Simulation summary

[r2SCAN] tripotassium vanadate(100) (I-42m), 8.3 Å film: ionization potential = 5.20 eV
[r2SCAN+rVV10] SrLiAs(010) (Pnma), 6.7 Å film: ionization potential = 3.35 eV
[HSE06] AlGa3PSb3, (11-20) slab, about 8 Å thick (on the ordered crystal's own axes), with Bi for the outermost Sb: ionization potential = 4.79 eV
[HSE12+SOC] silver aluminum oxide, (100) slab, about 11 Å thick, with Na for the outermost Ag: ionization potential = 6.16 eV
[LDA] Pb3SeTe2(010) (C2/c), 13.4 Å film: ionization potential = 4.96 eV
[r2SCAN] PdSrF6(11-20) (R-3m), 10.9 Å film: ionization potential = 8.87 eV
[HSE06] GaIn4P4As(100) (I-4m2), 6.2 Å film: ionization potential = 5.39 eV
[HSE06] RbCs2I3(100) (Immm), 5.3 Å film: ionization potential = 6.03 eV
[HSE06] IrRb4O4(100) (I4/m), 16.3 Å film (remark: not the ground state): ionization potential = 2.09 eV
[WC] tetragonal silver indium diselenide(110), 10.7 Å film: ionization potential = 5.67 eV
[r2SCAN] RhBr3 (C2/m), sheet, 3 layers: ionization potential = 6.31 eV
[LDA] AuLiC2(11-20) (P-6m2), 16.9 Å film: ionization potential = 6.19 eV
[r2SCAN] BaGeAs2(110) (I-42d), 13.2 Å film: ionization potential = 3.97 eV
[PBEsol] InSbTe4(010) (C2/m), 6.5 Å film: ionization potential = 4.88 eV
[rVV10] BiSb2GaTe6 (Cm), nanosheet, 1 layer: ionization potential = 5.06 eV
[HISS] FrLiZnPo2 (I-4m2), (100) surface, 9.1 Å film: ionization potential = 4.81 eV
[rVV10] VSe2H (R3m), nanosheet, 1 layer: ionization potential = 5.90 eV
[HISS] AgMnSe2 (R3m), (11-20) surface, 7.3 Å film (remark: not the ground state; doubtful: this k-mesh is coarse for a metal): ionization potential = 5.65 eV
[SCAN+rVV10] silicon monotelluride (Cmc21), nanosheet, 3 layers: ionization potential = 4.66 eV
[r2SCAN+rVV10] HgKS(001) (C2/m), 7.1 Å film: ionization potential = 3.26 eV
[TASK] Na2FrSbS4(100) (I-42m), 3.7 Å film: ionization potential = 5.85 eV
[PBEsol] scandium(III) telluride(010) (C2/c), 12.2 Å film: ionization potential = 4.97 eV
[PBEsol] K2NaGaAs2, (010) film, about 7 Å thick, with Cs for the outermost K: ionization potential = 1.69 eV
[HSEsol] Ga3NPAs(010) (Imm2), 5.5 Å film: ionization potential = 5.09 eV